First-principles data

With r2SCAN, we obtain for La3Ir2In4 [#174] a plasma frequency of 2.75 eV, a rms Fermi velocity of 3.75 ×10⁵ m/s, a resistivity times mean free path of 25.6 ×10⁻¹⁶ Ω m², a lowest plasma frequency of 2.17 eV, a highest plasma frequency of 3.65 eV and a resistivity times mean free path along best axis of 14.7 ×10⁻¹⁶ Ω m².